Simulation summary

At the DFT-r2SCAN level, Zr2Ru5GaSi2 in P4/mbm, No. 127 shows a formation energy per atom of -0.74 eV per atom.
At the r²SCAN+U level, K2PbNiF6 in Pmmn, No. 59 shows a formation energy per atom of -2.65 eV per atom.
At the r²SCAN+U+rVV10 level, Tl2Co3Br8 in C2/m, No. 12 shows a formation energy per atom of -0.71 eV per atom.
According to DFT-r2SCAN, Y2Ru3Al in R-3m, No. 166 has a formation energy per atom of -0.47 eV per atom.
According to DFT-r2SCAN, PrNi4B in P6/mmm, No. 191 has a formation energy per atom of -0.37 eV per atom.
According to DFT-r2SCAN, Zr3Ir2PdZnGa2 in Amm2, No. 38 has a formation energy per atom of -0.86 eV per atom.
According to DFT-r2SCAN, K4P2Se6·4H2O in Cmce, No. 64 has a formation energy per atom of -1.02 eV per atom.
According to DFT-r2SCAN, ErCo9Si2 in I41/amd has a formation energy per atom of -0.23 eV per atom.